First-principles data

| crystal | case | method | remark | quadrupole coupling C_Q of ¹⁷O [MHz] | field-gradient asymmetry η |
|---|---|---|---|---|---|
| amorphous InGaZnO4 (cooled at 3 K/ps) | O atom (bonded to 3 In and 1 Zn; 3.45 Å from the defect) at interstitial H (charge +1; as a hydroxyl; nearest metals Zn at 2.4 Å, Zn at 2.5 Å, In at 2.6 Å, Ga at 2.9 Å and In at 3.0 Å) | DFT-r2SCAN | such values missed their lab check; a learned potential made the glass; includes a lasting rearrangement of the glass | 3.23 | 0.41 |